Computed values

HSE06 predicts that cubic PdRb2H6 (space group Fm-3m) ((001) in-plane biaxial strain of -1%) has a theoretical energy gap of 4.49 eV.